We ran r²SCAN+rVV10 on K₃MgCl₅ (I4/mcm) and found that its distance to the next valence band is 0.06 eV.